Simulation summary

formula & space group & method & real part of the relative permittivity at 633 nm & ε$_2$ at 633 nm \\
\hline
Y$_3$MgN & R-3c & r2SCAN meta-GGA & 4.2 & 16 \\